Simulation summary

Crystal, System, Functional, Remark, Mean Bader charge of the cations in cation layer 7 from the face the polarization points toward [e], Mean Bader charge of the cations in cation layer 8 from the face the polarization points toward [e]
"slab model of the orthorhombic Pca21 Hf0.5Zr0.5O2 (101) surface (free-standing, 8 cation layers)", "polar along c, Hf and Zr ordered in alternate layers, after adsorption of 3 H2O on each face of the 37 Å² cell", r²SCAN+rVV10, not checked against measurements; it may have no barrier to the lower form; only metastable, 2.68, 2.69